{"compound": "dissociation of adsorbed Al(C2H5)2 into adsorbed Al(C2H5) and C2H5 on the Al-terminated Ni2Al3(10-11) surface", "method": "RPBE//rev-vdW-DF2", "remark": "the saddle has no imaginary mode on a rigid slab", "activation energy from the adsorbed reactant [eV]": 0.00}
{"compound": "uncovered (10-10) surface of hexagonal wurtzite-type ZnO", "system": "ordered monolayer of the alcohol C8H18O (R-OH → RO* + H*, R = octyl, H* on a surface anion), coverage 2.98 molecules nm⁻², 1 per surface cell", "method": "r2SCAN+rVV10 on rev-vdW-DF2 geometries", "remark": "not checked against measurements", "SAM formation energy per molecule vs the unfunctionalized surface and gas-phase precursor (negative if exothermic) [eV]": -2.10}
{"compound": "beta-Ga2O3", "system": "Li_{Ga}-Cl_{O}, charge +1, spin 1, on the Ga site with 4 O at a mean 1.84 Å and the O site with 3 Ga at a mean 1.91 Å, about Cs symmetry, nucleus: Cl with 1 Li at 2.24 Å and 2 Ga at 2.35 Å, part of the defect, 3.01 Å from the atom with the most spin", "method": "HSE06", "³⁵Cl quadrupole coupling constant [MHz]": 15.7, "asymmetry parameter η": 0.15, "integrated spin magnetization in the atom's Voronoi volume [electrons]": 0.021, "atomic s spin population ρ_s (PAW sphere) [electrons]": 0.001, "N_p↑ − N_p↓ in the atom's PAW sphere [electrons]": 0.019}
{"compound": "the reaction CCCC* → CCC* + C* on Al/Ru-terminated RuAl(110)", "method": "r2SCAN+rVV10//rev-vdW-DF2", "remark": "the same calculation in rev-vdW-DF2 missed its lab check; the slab's lower magnetic state isn't used", "activation energy from the adsorbed reactant [eV]": 1.29}
{"compound": "AuAl2", "space_group": "Fm-3m, #225", "system": "Pd_{Al}", "method": "r²SCAN", "q_Bader(Pd) [e]": -0.45, "μ(Pd) [Bohr magnetons]": 0, "V_rel [Å^3]": 1.4, "nearest Pd–Au separation [Å]": 2.73, "nearest Pd–Al separation [Å]": 2.92}
{"compound": "Al(iPr-amd)I2 adsorbed on Al/Cu-terminated η2-CuAl(001) (axes b < c < a)", "system": "iPr-amd: N,N'-diisopropylacetamidinate", "method": "detailed balance with unit sticking on r2SCAN+rVV10//rev-vdW-DF2", "remark": "the same calculation in rev-vdW-DF2 missed its lab check on binding energies; some starts fell apart, so it may be short-lived", "lg(k_des/s⁻¹) at T = 200 °C": -1.4, "lg(k_des/s⁻¹) at T = 300 °C": 2.3, "lg(k_des/s⁻¹) at T = 400 °C": 4.8}
{"compound": "5-coordinated surface site of CrF3 (01-12)", "system": "reaction CrCl* + F* + HCl(g) → CrCl2* + HF(g) at a top Cr atom (originally bonded to 5 F), 1.27 nm² surface cell", "method": "r2SCAN+rVV10", "remark": "not checked against measurements; a state may be metastable", "reaction energy of the ligand's uptake [eV]": 0.17}
{"compound": "wurtzite AlN", "space_group": "P63mc, #186", "system": "C_{N}-B_{Al}, charge 0, spin 1/2, about C1 symmetry, nucleus: Al with 3 N at 1.87 to 1.88 Å and 1 C at 2.10 Å, 2.1 Å from the atom with the most spin", "method": "PBEsol on HSE06 geometries", "remark": "the isotropic part lacks core polarization", "isotropic hyperfine parameter a for ²⁷Al [MHz]": 56.4, "²⁷Al anisotropic hyperfine constant b (A∥ = a + 2b) [MHz]": 15.2}